| crystal | symmetry | theory | net magnetization [Bohr magnetons per atom] |
|---|---|---|---|
| RuRh3Be16Al4 | P3m1 | r2SCAN | 0.00 |
| Ta7MnFe8Sb8 | F-43m | r2SCAN | 0.00 |
| sulvanite-type Cu3VTe4 | P-43m | r2SCAN+rVV10 | 0.00 |
| BaZnSnS4 | Ama2 | r2SCAN+rVV10 | 0.00 |